We ran r2SCAN ΔSCF on r2SCAN+rVV10 geometries on a surface Zn atom (bonded to 3 O, and to I of the adsorbate; 1.4 Å below the adsorbate-free surface's top heavy atom) beside the adsorbed product of the step O-H* + SnI4 → O-SnI3* + HI on hydroxylated wurtzite ZnO(0001) (5.6 bridging OH/nm²) (areal coverage of 0.92 per square nanometer) (remark: its lab check passed, but had no case like this; the slab has an unscreened polarization field; the slab's own field lowers the top's lines by roughly 0.2 eV against the substrate's; the product may have lower forms) and found that its binding energy offset of the zinc 2p3/2 photoemission peak from the substrate's own peak is 0.29 eV and its Zn 2p3/2 BE shift from the substrate line (initial-state part only) is 0.46 eV.